Simulation summary

Formula & Symmetry & System & Functional & Result & lab value \\
\hline
ordered YCl$_{1.5}$Br$_{1.5}$ & Pm & - & PBEsol & ρ 3.893 g/cm3; average nearest-neighbor distance ⟨d$_{NN}$⟩ 2.764 angstrom; cell parameter a 7.645 angstrom; length of lattice vector b 3.819 angstrom; angle between the a and c axes of the conventional cell 109.3 °; ⟨d⟩ from the Y site to its 9 NNs 2.939 angstrom & - \\
Cd5Se4Te & I-4m2 & - & r2SCAN & ρ 5.546 g/cm3; average nearest-neighbor distance ⟨d$_{NN}$⟩ 2.681 angstrom; cell parameter a 4.410 angstrom; lattice parameter c 30.96 angstrom; ⟨d⟩ from the Cd site to its 4 NNs 2.695 angstrom & - \\
Cu1 Ru1 & Pm$\bar{3}$m & - & PBEsol & ρ 11.02 g/cm3; average nearest-neighbor distance ⟨d$_{NN}$⟩ 2.525 angstrom; cell parameter a 2.916 angstrom; ⟨d⟩ from the Ru site to its 8 NNs 2.525 angstrom & - \\
Cl6 Cu1 Dy1 Tl2 & Fm$\bar{3}$m & - & PBEsol & ρ 5.490 g/cm3; average nearest-neighbor distance ⟨d$_{NN}$⟩ 2.678 angstrom; cell parameter a 10.08 angstrom; ⟨d⟩ from the Tl site to its 12 NNs 3.566 angstrom & - \\
NaCl-type mercury telluride & - & R$\bar{3}$m before relaxation & PBEsol & ρ 10.05 g/cm3; average nearest-neighbor distance ⟨d$_{NN}$⟩ 3.005 angstrom; cell parameter a 6.009 angstrom; closest interatomic contact involving mercury 3.005 angstrom & HgTe (sphalerite, F-43m): density = 8.0855 g/cm³ (298 K, X-ray density) \\
Hg4 S1 Se1 Te2 & Cm & - & PBEsol & ρ 7.865 g/cm3; average nearest-neighbor distance ⟨d$_{NN}$⟩ 2.643 angstrom; cell parameter a 14.72 angstrom; length of lattice vector b 4.432 angstrom; lattice parameter c 7.679 angstrom; angle between the a and c axes of the conventional cell 100.1 ° & - \\
Fe1 La2 S6 Zr1 & Fm$\bar{3}$m & - & PBEsol & ρ 5.172 g/cm3; average nearest-neighbor distance ⟨d$_{NN}$⟩ 2.430 angstrom; cell parameter a 9.255 angstrom; ⟨d⟩ from the Zr site to its 6 NNs 2.439 angstrom & - \\
Mo1 Re1 S1 Se3 & P3m1 & - & PBE+D3(BJ) & ρ 8.092 g/cm3; average nearest-neighbor distance ⟨d$_{NN}$⟩ 2.477 angstrom; cell parameter a 3.239 angstrom; lattice parameter c 12.45 angstrom; ⟨d⟩ from the Re site to its 6 NNs 2.465 angstrom & - \\